amorphous SiO2 with surface densities of 2.1 OSi(CH3)3 and 2.1 OH per nm², O atom (in O2; bonded to O, and to C of the surface) of reacted O2 (turned into CH3O2 (with CH3 from the slab, on Si)), surface coverage 0.69 nm⁻² by HSE06 ΔSCF on r2SCAN+rVV10 geometries (remark: its lab check passed, but had no case like this; one small patch, and a learned potential made the glass; the surface is metastable, as it has a lower form; other products may be lower; less sure, as electrons probably drifted into a level that the hole pulls down) -> O 1s core-level binding energy (CLBE, from the surface's pre-adsorption vacuum level, aligned to one measured peak) 538.63 eV, O 1s binding energy shift relative to the substrate peak 1.09 eV
monoclinic HfO2, Mg_Hf–Vac_O pair, on O bonded to 3 Hf at 2.08 Å on average, magnetization 0 μB per cell at charge +2 and 1 μB per cell at charge +1 by HSE06 hybrid DFT (remark: one charge is never the lowest (negative U)) -> mass-weighted lattice relaxation ΔQ between the +2 and +1 charge states 5.09 amu^½ Å, maximum atomic displacement between charge states +2 and +1 0.75 Å
α-Al2O3 (R-3c), Mg on Al's site next to Y on Al's site, charge -1 by r2SCAN meta-GGA -> O Bader charge (mean of 2 atoms, 1.5 Å from defect centre) -1.59 e, Bader charge of one O atom 2.2 Å from the defect center -1.66 e, Bader charge of one O atom 2.5 Å from the defect center -1.63 e, Bader charge of one O atom 2.6 Å from the defect center -1.65 e, Bader charge of one Al atom 2.7 Å from the defect center 2.51 e, Bader charge of one O atom 2.7 Å from the defect center -1.61 e